Q: What does HSE06+rVV10 on r2SCAN+rVV10 geometries give for 1T-TiS2 monolayer, free-standing, with one top-side S point vacancy and one Co atom (remark: the same calculation in r2SCAN+rVV10 missed its lab check)?
A: The Eb at the lowest-energy site, relative to the free atom (positive = bound) is 2.54 eV, the ETS − E_free atom for penetration through the sheet is -2.11 eV, the energy of the most strongly bound site measured from the adatom state on the pristine sheet is 0.67 eV and the transition-state energy for passing through the sheet, relative to an adatom on the pristine sheet is 1.11 eV.